Simulation summary

| crystal | symmetry | case | theory | DOS within ~0.4 eV of E_F [states/eV per atom] |
|---|---|---|---|---|
| tetragonal C1 S3 Y4 | I4/mmm | Cl_S defect (site 1 of 2), 1/12 substitution | r2SCAN+rVV10 | 0.303 |
| cubic Laves phase TiCo2 | - | Ir_Co defect, 1/16 substitution | r2SCAN+rVV10 | 1.310 |
| Sr2Zn3InAl4 | P-4m2 | neutral Al vacancy (site 1 of 3), 30-atom cell | r2SCAN+SOC | 0.357 |
| orthorhombic Ag12 Au1 Sn3 | Amm2 | V_Ag^{×} defect (site 6 of 7), cell size N_atoms = 32 | r2SCAN | 0.287 |